DFT results

CsK2VSe4 (I-42m) was studied in r²SCAN+rVV10, where its principal EFG component V_zz at the Cs site equals -6.78 ×10²¹ V/m², its η_Q(Cs) equals 0.00, its magnitude of the Cs quadrupole coupling constant equals 0.562 MHz, its highest nuclear quadrupole resonance frequency of cesium equals 0.120 MHz, its principal EFG component V_zz at the K site equals 3.27 ×10²¹ V/m² and its η_Q(K) equals 0.00.
Ba3S6UZr (#167) was studied in r²SCAN+rVV10, where its effective density of states in the valence band at 300 K equals 1.9e+20 per cm³, its splitting between the top valence band and the next same-spin band equals 0.00 eV and its separation of the valence-band edges of the two spin channels equals 0.00 eV.
CrVO5 (Pnma) was studied in r²SCAN+U, where its formation enthalpy equals -1.96 eV per atom.
Al4Co4Y3 (#217) was studied in r2SCAN, where its C11 equals 131 GPa, its C12 equals 56.8 GPa and its C44 equals 42.6 GPa.
TiVCAs (P63mc) was studied in r2SCAN, where its DOS(E_F) equals 0.20 per eV per atom.
RuY2 (#140) was studied in r2SCAN, where its C11 equals 138 GPa, its C12 equals 65.0 GPa, its C13 equals 39.9 GPa, its C33 equals 140 GPa, its C44 equals 9.2 GPa and its C66 equals 41.0 GPa.
Within r²SCAN+rVV10, Cu(C3H4O3N)2·2H2O (P-1) is found to have a C45 of 3.7 GPa, a C46 of -0.1 GPa and a C56 of 0.5 GPa.
Within r2SCAN, Hf6AuIn (Pm-3) is found to have a Fermi-level DOS including spin-orbit effects of 0.90 per eV per atom.
Within r2SCAN, Fe4InTi (#216) is found to have a shortest Fe–Fe bond length of 2.44 angstrom, a closest Fe–In contact distance of 2.87 angstrom and a closest Ti–Fe contact distance of 2.87 angstrom.
BrMoNdO4 (#2) was studied in r2SCAN, where its Bader partial charge averaged over Nd sites equals 2.28 e, its Bader partial charge averaged over Mo sites equals 2.76 e, its Bader partial charge averaged over O sites equals -1.08 e and its Bader partial charge averaged over Br sites equals -0.71 e.
Within r2SCAN, Rh2Si (#62) is found to have a closest Rh–Si contact distance of 2.39 angstrom.
Ce2Fe2O3S2 (I4/mmm) was studied in HSE06, where its calculated smallest valence-to-conduction band separation at the same k-point equals 0.46 eV.
Within r²SCAN shifted to the HSE06 gap, HfMgNa2O4 (#10) is found to have a refractive index in the long-wavelength limit of 1.78, an ε_inf of 3.17, a real part of the complex refractive index at 589 nm of 1.81, a long-wavelength birefringence of 0.091, a birefringence at 589 nm of 0.097 and an Abbe number (ν_d) of 47.
Within r²SCAN+rVV10 shifted to the HSE06 gap, Li2Nb4O11 (C2/m) is found to have a refractive index in the long-wavelength limit of 2.00, an ε_inf of 4.00, a real part of the complex refractive index at 589 nm of 2.05, a long-wavelength birefringence of 0.141, a birefringence at 589 nm of 0.156 and an Abbe number (ν_d) of 28.
ErI6Tb (#5) was studied in r²SCAN+rVV10 (remark: 4f levels left out), where its E_hull equals 3 meV per atom, its theoretical density equals 5.36 g cm⁻³ and its heat of formation with spin-orbit effects included equals -1.587 eV per atom.
As2LiRbSi (#12) was studied in r²SCAN+rVV10 shifted to the HSE06 gap, where its index of refraction for 589 nm light polarized perpendicular to the bc-plane equals 2.79, its refractive index at 589 nm for light polarized along b equals 2.92 and its n (E ∥ c, λ = 589 nm) equals 3.17.